Ag_Hf in monoclinic hafnia (μ_tot(q = 0) = 1 μB, μ_tot(q = -1) = 0 μB) was studied in DD-r²SCAN (remark: one charge is never the lowest (negative U)), where its ΔQ (0/-1) equals 3.52 amu^½ Å and its maximum ionic displacement between the 0 and -1 charge states equals 0.18 Å.